DFT results

crystal & symmetry & system & functional & remark & result \\
\hline
InSnBi & - & thin film exposing the (100) face, around 9 Å in thickness & HSE06 & - & calculated band gap 0.00 eV \\
Hf2Zr2MoWIr2 & P-4m2 & - & PBEsol & - & volume 17.3 Å³/atom \\
Pb₄AsSbBr₂ & P2/m, monoclinic & I at the Br position (IBr) (site 2 of 2), 1/8 substitution & WC & - & calculated gap between filled and empty levels 0.000 eV \\
BaZrPd₂Sb₂ & P3̄m1, trigonal & (112̄0) facet, 9.1 Å slab & HSE06 & - & calculated band gap 0.23 eV \\
AuSb & R3̄m, rhombohedral & - & PBEsol & - & calculated band gap 0.00 eV \\
CrPd₉Au₂ & P4/mmm, tetragonal & neutral Au antisite on the Pd site (AuPd) (site 2 of 4), 24 atoms/cell & PBEsol & not the ground state & mean outward shift of the defect site's first shell of neighbours 0.013 Å; largest shift of a host atom 0.024 Å \\
Sn₂BiSbSe₅ & Cm, monoclinic & (010) facet, 11.7 Å slab & SevenNet-0 (machine-learned potential) & - & surface energy 0.04 J/m2 \\
Zr₃Ni₂Si₄ & C2/m, monoclinic & W at the Zr position (WZr) (13-fold site), 1/9 substitution & HISS & - & density of states within about 0.4 eV of the Fermi level 0.272 states/eV per atom \\
Ba₃TaN₃ & Cmcm, orthorhombic & - & r2SCAN & - & formation energy -1.02 eV/atom \\
gallium monosulfide & C2/m, monoclinic & neutral Ga vacancy (VGa) (site 1 of 3), S-rich case, periodic cell with 36 atoms & LDA & doubtful: it includes the strain energy of another functional's geometry & formation energy 1.93 eV \\
Ti₂Ni & I4/mmm, tetragonal & (001) facet, 14.4 Å slab & LDA & doubtful: it includes the strain energy of another functional's geometry & surface energy 3.03 J/m2 \\
GdIr₂Si₂ & I4/mmm, tetragonal & Zn at the Si position (ZnSi), 1/10 substitution & PBEsol & not the ground state & substitution energy 1.49 eV \\
Nb₂WSi₂ & P4/mbm, tetragonal & - & HSE06 & - & calculated band gap 0.00 eV \\
CsAgTeCl₆ & P312, trigonal & - & HISS & - & calculated band gap 4.12 eV \\
InGaAl₄P₆ & P1, triclinic & - & HSE06 & - & bulk modulus 87 GPa \\
strontium hafnium oxide & Cmcm, orthorhombic & Ru at the Sr position (RuSr) (4-fold site), 1/8 substitution & r2SCAN & - & substitution energy 7.94 eV \\
BaSrSi & Pnma, orthorhombic & neutral Sr antisite on the Ba site (SrBa), 24-atom supercell, referenced to the pure elements & PET-OMat-S (machine-learned potential) & - & formation energy 0.02 eV \\
SrAgVO4 & P21/m & Mo substituting for V, 1 in 4 & AM05 & doubtful: it includes the strain energy of another functional's geometry & substitution energy 2.64 eV \\
SbS₂ & C2/m, monoclinic & Bi at the Sb position (BiSb) (site 2 of 2), 1/12 substitution & rVV10 & - & substitution energy -0.24 eV \\
TiRhCo₂ & P4/mmm, tetragonal & Fe at the Rh position (FeRh), 1/8 substitution & r2SCAN+rVV10 & doubtful: the cells may be in different spin or electronic states, so their differences needn't come from the stated change & substitution energy -2.53 eV \\
Ir₃NiB₃ & R3̄, rhombohedral & neutral Ni vacancy (VNi), 28-atom supercell, referenced to the pure elements & PBEsol & - & formation energy 1.74 eV \\
CdIn₂SnP₄ & I4̄2m, tetragonal & - & TASK & - & mean electron effective mass 0.11 m_e \\
Ti₂V₃Fe & R3̄m, rhombohedral & W at the Ti position (W_Ti), 1/8 substitution & r2SCAN+rVV10 & - & density of states within about 0.4 eV of the Fermi level 0.740 states/eV per atom \\
ZrNbN & P4/nmm, tetragonal & (100) facet, 6.6 Å slab & HSE06 & - & density of states within about 0.2 eV of the Fermi level 0.474 states/eV per atom \\
BaAsF & C2/m, monoclinic & (010) facet, 6.7 Å slab & r2SCAN & - & mean distance to the nearest neighbour 2.542 Å; distance between the film's outermost nuclei 4.321 Å; shortest distance between two atoms 2.485 Å \\
SnSi5C2Ge4 & P1 & - & HSE06 & - & density of states within about 0.4 eV of the Fermi level 0.178 states/eV per atom \\
MgPtAl₅ & P4/mmm, tetragonal & Ga at the Al position (GaAl) (11-fold site), 1/20 substitution & r2SCAN+SOC & - & density of states within about 0.4 eV of the Fermi level 0.309 states/eV per atom \\
ordered Hg₀.₄Zn₀.₆Se₀.₈Te₀.₂ & R3m, rhombohedral & neutral Zn antisite on the Te site (ZnTe), 40-atom supercell, referenced to the pure elements & LDA & doubtful: it includes the strain energy of another functional's geometry & formation energy 4.45 eV \\
rubidium silver bismuth chloride & I4/m, tetragonal & (100) facet, 3.7 Å slab & r2SCAN+D3(BJ)-ATM & - & ionization energy 5.51 eV \\
B2 rhodium aluminide & Pm3̄m, cubic & - & HSE06 & - & density of states within about 0.4 eV of the Fermi level 0.191 states/eV per atom \\
MnAu₂Ga & Fm3̄m, cubic & (110) facet, 4.5 Å slab & PBEsol+SOC & - & density of states within about 0.2 eV of the Fermi level 0.474 states/eV per atom; largest spin moment on one atom 4.066 μB; largest orbital moment on one atom, in size 0.018 μB \\
In₃Ga₃AlSb₇ & Cm, monoclinic & neutral interstitial H (Hᵢ), 42-atom supercell, referenced to the pure elements & LDA & doubtful: it includes the strain energy of another functional's geometry & formation energy 0.76 eV \\